Calculated properties

PBE0-D3(BJ)//ωB97X-D3(BJ) gives the gas-phase dissociative ionization e⁻ + SnMe2(NH2)2 → SnMe2(NH2)⁺ + NH2 + 2 e⁻ (remark: not checked against measurements) a thermochemical threshold at 0 K of 9.27 eV.

scalar-relativistic CCSD(T) predicts that the scandium–selenium neutral-atom pair in isolation (lowest electronic state found, relative to the separated-atom limit) (remark: not checked against measurements) has a two-body interaction energy at 0.6 Å separation of 704.8 eV, a two-body interaction energy at 0.7 Å separation of 431.8 eV, a two-body interaction energy at 0.8 Å separation of 278.0 eV, a two-body interaction energy at 0.9 Å separation of 181.4 eV, a two-body interaction energy at 1 Å separation of 117.6 eV and a two-body interaction energy at 1.1 Å separation of 76.28 eV.

PBEsol on HSE06 geometries predicts that interstitial Sc in diamond cubic Si (space group Fd-3m) (charge +2, spin 1/2, about C3v symmetry, nucleus: Sc with 10 Si at 2.49 to 2.83 Å, part of the defect and with the most spin) (remark: not checked against measurements) has a CQ(⁴⁵Sc) of 4.90 MHz.

HSE06 (partly with r2SCAN force constants) + T-matrix and Boltzmann transport gives Na replacing B in c-BN (charge state +1, 3 unpaired electrons, free-carrier scattering neglected, defect concentration 1 × 10²⁰ cm⁻³) (remark: the same calculation in r2SCAN missed its lab check on dopants that give free carriers; the defect's scattering is probably a little low; leaves out scattering by the defect's spin or reorientation; from a small supercell, whose images affect the defect strongly) a lattice thermal conductivity at 300 K with defect scattering from force-constant changes only of 356 W/(m K).